Calculated properties

## IrGa (Pnma)
MS-B86bl results
calculated energy gap: 0.00 eV

## IrGe (P63/mmc)
DFT-PBEsol results
elastic stiffness constant C$_{33}$: 440.3 GPa
elastic stiffness constant C$_{44}$: 122.1 GPa
highest phonon frequency at q = 0 for the cell used in the calculation: 220.0 cm-1
VRH Poisson's ratio: 0.347
aggregate compressional wave velocity V$_P$: 4.721 km s⁻¹
polycrystalline transverse sound velocity: 2.288 km s⁻¹